Computed values

La2Sc2BiSb (I4mm) by r2SCAN+D3(BJ) → electronic density of states near the Fermi level (within about 0.4 eV) 1.256 states/eV per atom
1T-HfTe2 (P-3m1), Ge substituting for Te, 1 in 18 by HSE06+D3(BJ) (remark: doubtful) → electronic density of states near the Fermi level (within about 0.4 eV) 0.208 states/eV per atom
AlCoIrTi (P4mm) by vdW-DF2 → electronic density of states near the Fermi level (within about 0.4 eV) 0.806 states/eV per atom
Mn2PAs (Pmn21) by PBEsol → incompressibility 176 GPa
Pd2Co (C2/m) by MEAM (force field) → polycrystalline shear modulus in the Voigt-Reuss-Hill approximation 78.61 GPa, modulus of elasticity (Hill average) 213.0 GPa, polycrystalline Poisson's ratio ν (Hill average) 0.355, isotropic aggregate V_P 5.614 km/s, isotropic aggregate V_S 2.664 km/s, Debye temperature from elastic wave velocities 374.0 K
InAl3Sb4 (Cm) by HSE06 → theoretical E_g^dir 1.624 eV
Al5PSb4 (R3m), (11-20) slab, 4.3 Å film by HISS (remark: doubtful: it includes the strain energy of another functional's geometry) → surface energy γ 0.55 J m-2
TiGeN2O (Cc), (010) slab, 9.0 Å film by HISS → CBM depth below vacuum 2.73 eV
Ni2Ge3O8 (C2/m), (100) slab, 14.1 Å film by MACE-MPA-0 (machine-learned potential) → surface energy γ 0.78 J m-2
SrLi2Na2P2 (R-3m) by r²SCAN (remark: doubtful) → hole effective mass (harmonic mean over directions) 0.484 m_e
VCu3Se2Te2 (Cmm2), neutral vacancy on the copper sublattice (site 1 of 2), 32-atom cell by LDA → theoretical largest energy gap near the Fermi level 0.463 eV, theoretical highest occupied to lowest unoccupied eigenvalue gap 0.000 eV
LaYRhCu (F-43m), (110) surface, 12.3 Å film by HSE06 → theoretical bandgap 0.00 eV
In6Co4Ca (I-42m) by vdW-DF-C09 → electronic density of states near the Fermi level (within about 0.4 eV) 0.962 states/eV per atom, spin polarisation of the electronic states near the Fermi level -41.79 %, largest local magnetic moment (spin contribution) 0.966 μB
OsCeSi3 (I4mm), neutral vacancy on the cerium sublattice, 25-atom cell, from the pure elements by PBEsol → defect formation enthalpy ΔH_f 4.86 eV
Pd8Te, (110) film, about 12 Å thick, with Pt for the outermost Pd by PBEsol → work function Φ 5.70 eV
W3Ta4 (Cm), (010) slab, 6.4 Å film by HSE06 → theoretical bandgap 0.00 eV